diamond (C), substitutional S impurity, charge +1, 1 unpaired electron by r²SCAN -> radial distance R of the 3 nearest C atoms from S 1.68 Å, S–C stretching force constant for the 3 nearest C neighbors 18.2 eV/Å², d(S–C) for the 4th nearest C atom 1.82 Å, bond-stretching force constant k between S and its 4th closest C atom 10.1 eV/Å²